Calculated properties

formula	space group	system	functional	valence band maximum below the vacuum level [eV]
PBrCl4	P4/nmm	(100) face	r2SCAN+rVV10	5.8
sodium orthoborate (Na3BO3)	P21/c	(10-2) face	r2SCAN	3.8
Sr2MgGe2O7	P-421m	(101) face	r2SCAN	5.6
gamma-selenium dioxide	-	(110) face	r2SCAN+rVV10	7.5
Sc2O3	R-3c	(01-12) surface	r2SCAN	5.6
Th2HfO6	P21/c	(31-1) surface	r2SCAN	6.2
breyite (CaSiO3)	P-1	(001) surface	r2SCAN	6.6
dolomite-type SrMg(CO3)2	-	(10-14) face	r2SCAN	6.3
Bi2Sb2TeSe5	P-1	(001) surface	r2SCAN+rVV10	5.7
Mn2CrTe3	Ibam	(100) surface	r2SCAN	5.2
MnHfO3	R-3	(0001) face	r2SCAN	4.5
Cs10Rb2TiPb5Sn3S4	P-1	(110) surface	r2SCAN+rVV10	2.2